Simulation summary

DFT-HSE06 gives Oᵢ-Oᵢ in α-quartz silica (charge +1, spin 1/2, about C2 symmetry, nucleus: O with 2 Si at 1.62 to 1.63 Å, 2.57 Å from the atom with the most spin, mean of 2 alike) a principal component of A(¹⁷O) with the smallest absolute value of -4.50 MHz, a ¹⁷O HFC principal value Aii (second largest in magnitude) of -4.58 MHz, an oxygen-17 hyperfine interaction tensor eigenvalue farthest from zero of -11.8 MHz and a core-polarisation term of the isotropic ¹⁷O HFCC of 1.57 MHz.
DFT-r2SCAN gives interstitial W in HfZrO4 [Cmmm] (remark: this charge state isn't settled) a d_min(W–O), q = +4 of 2.02 Å and a d_min(W–O), q = +3 of 2.06 Å.
RPBE//rev-vdW-DF2 gives CH₃CH₂CHC adsorbed on IrAl(110) exposing both Al and Ir atoms (remark: the same calculation in rev-vdW-DF2 missed its lab check) a formation energy relative to CH₄(g) and H₂(g) of 4.38 eV.
DD-RSH-CAM gives interstitial As in B-Nb2O5 [C2/c] (remark: a lower state may be missing; this method missed its lab check) a highest thermodynamically stable charge state of 5 e and a lowest stable charge state q of -1 e.
ωB97M-V//PBE0-D3(BJ) gives the gas-phase reaction AuMe(NMe3) → AuMe + NMe3 (remark: this method missed its lab check) a bond dissociation enthalpy, ΔH_298 of 133.0 kJ mol⁻¹, a reaction free energy at 298 K and 1 bar of 88 kJ mol⁻¹, a reaction free energy at 500 K and 1 bar of 57 kJ mol⁻¹ and a reaction free energy at 700 K and 1 bar of 26 kJ mol⁻¹.
ωB97X-D3(BJ) gives gaseous RuOCl3⁻ (singlet, anion of: trichlorooxoruthenium) a zero-point energy EZP of 0.180 eV, a lowest harmonic vibrational wavenumber of 88 cm⁻¹ and a highest harmonic frequency ω_max of 1016 cm⁻¹.
PW6B95-D3(BJ)//ωB97X-D3(BJ) gives gas-phase protolytic ligand exchange between IrF₆ and CH₃CH(CH₃)OH forming Ir(CH₃CH(CH₃)O)F₅ and HF (remark: the same calculation in ωB97M-V missed its lab check on transition metals' reaction enthalpies; strong spin-orbit coupling is left out) a ΔH_rxn at 298 K of -74.7 kJ mol⁻¹.
HSE06+rVV10 on r2SCAN+rVV10 geometries predicts that one V atom on suspended single-layer 1H-MoS₂ with two vertically aligned S vacancies, one per face (remark: not checked against measurements) has an activation energy for penetration of the sheet from the site where it lands of 3.02 eV.